Calculated properties

| Compound | Case | Functional | Remark | Result |
|---|---|---|---|---|
| 3-hexyne adsorbed on α-cristobalite SiO2(101) with 4.9 single silanols per nm² | coverage 0.61 × 10¹⁴ cm⁻², molecular state | RPBE-D3//r²SCAN+rVV10 | the same calculation in r2SCAN+rVV10 missed its lab check | E_ads (negative for stable adsorption) -0.67 eV |
| MeOH adsorbed on Ge(100)-(2×1), with one Cl on each dimer atom | coverage 0.78 per nm², intact | RPBE-D3//r²SCAN+rVV10 | not checked against measurements | E_ads (negative for stable adsorption) -0.24 eV |
| MoCl5 adsorption complex on hydroxylated m-HfO2(-111) (2.3 terminal OH/nm², 2.3 bridging OH/nm², 2.3 H2O/nm²) | coverage 0.76 × 10¹⁴ cm⁻², molecular state | r²SCAN+rVV10 | not checked against measurements; partly dissociated, with a bond stretched by over 18%; a bond of the surface opens | E_ads (negative for stable adsorption) -3.18 eV |
| HCOOH on O-precovered Mo(110) (6.2 O/nm²) | simulation cell of 1.12 nm² in the surface plane | r²SCAN+rVV10//rev-vdW-DF2 | the same calculation in rev-vdW-DF2 missed its lab check on clean surfaces; the layer rearranges into a higher form than its reference, and a lower one may exist | adsorption energy (negative values indicate binding) -1.44 eV; change in E_ads with respect to the pristine surface (positive = less strongly bound) 0.49 eV |
| trisilylamine adsorbed on bare Cu(111) | coverage 1.14 × 10¹⁴ cm⁻², molecular state | rev-vdW-DF2 | the same calculation in r2SCAN+rVV10 missed its lab check | E_ads (negative for stable adsorption) -0.73 eV |
| AlMe3 adsorbed on bare α-Al2O3(0001) | coverage 0.73 × 10¹⁴ cm⁻², molecular state | RPBE-D3//r²SCAN+rVV10 | not checked against measurements; counts from the monomer, though the vapour can be largely dimers; at best metastable, as a reacted form is lower in r2SCAN+rVV10 | E_ads (negative for stable adsorption) -3.42 eV |
| SiH4 on the 2×1 reconstructed Si(100) surface terminated by one F per dimer atom | coverage 0.85 × 10¹⁴ cm⁻², molecular state | rev-vdW-DF2//r²SCAN+rVV10 | not checked against measurements | E_ads (negative for stable adsorption) -0.21 eV |
| SiHCl3/OH:4H-SiC(0001), with each top-layer Si bonded to a single OH | coverage 1.02 × 10¹⁴ cm⁻², molecular state | rev-vdW-DF2//r²SCAN+rVV10 | not checked against measurements; an idealized termination | E_ads (negative for stable adsorption) -0.31 eV |